When orthorhombic Cu3BaS3 [Pnma] is calculated with r2SCAN+rVV10, the E_form is -0.9 eV/atom.
We ran r2SCAN+rVV10 on MgAlO(PO4) [P21/c] and found that its ρ_calc is 2.74 g/cm³, its formation energy ΔEcp relative to the most competing phases is 11 meV atom⁻¹ and its E_coh is 5.90 eV/atom. When MgAlO(PO4) (α, monoclinic) is measured, the density is 2.708 g/cm³ (298 K, calculated from X-ray cell).
We ran r2SCAN+rVV10 on a (10-17)-oriented rhombohedral Fe5Ge2 surface [R-3m] and found that its work function φ is 4.6 eV.
We ran r2SCAN+DMFT at 600 K with a fixed double counting, paramagnetic on tetragonal NiLaPN [P4/nmm] and found that its DMFT-calculated electronic gap of the paramagnet is 0.0 eV and its mass renormalisation factor within DMFT is 1.11.
When tetragonal Ir2Ti2Dy [I4/mmm] is calculated with r2SCAN+DMFT at 600 K with a fixed double counting, paramagnetic (remark: 4f levels left out; 4f moments left out), the DMFT-calculated electronic gap of the paramagnet is 0.0 eV, the mass renormalisation factor within DMFT is 1.08, the coefficient of the T-linear electronic heat capacity per formula unit in DMFT is 12.1 mJ/(mol K²), the instantaneous local moment (DFT+DMFT) is 1.556 μB and the DMFT persistent local moment is 0.12 μB.
We ran DFT (r2SCAN) on orthorhombic AlFe2Nd [Pmma] (remark: 4f moments left out; the magnetic order is undecided) and found that its magnetic moment per atom is 1.0 μ_B/atom.
We ran DFT (r2SCAN) on orthorhombic Ni7Ge4 [Imm2] and found that its E_form is -0.2 eV/atom.
We ran DFT (r2SCAN) on a (100)-oriented tetragonal AlCo4Fe3 surface [P4/mmm] and found that its surface energy σ is 2.6 J m-2.
When orthorhombic Al2CaSe2S2 [Ama2] is calculated with DFT (r2SCAN), the E_form is -1.5 eV/atom.
When tetragonal ordered BeTe0.5Se0.5 [P-4m2] is calculated with DFT (r2SCAN), the ρ_calc is 4.69 g/cm³, the formation energy ΔEcp relative to the most competing phases is 42 meV atom⁻¹ and the E_coh is 3.76 eV/atom.
When rhombohedral Sn2Pd5Mn3 [R-3m] is calculated with DFT (r2SCAN), the G is 29 GPa and the elastic modulus is 81 GPa.
We ran DFT (r2SCAN) on a (110)-oriented orthorhombic SiS2 surface [Ibam] and found that its surface energy σ is 0.0 J m-2.